DFT results

| Formula | Case | Method | Remark | E_form [eV] |
|---|---|---|---|---|
| Sn2HfF8 | neutral Sn vacancy in a sheet, 33-atom cell, from the pure elements | vdW-DF-C09 | doubtful: it includes the strain energy of another functional's geometry | 3.53 |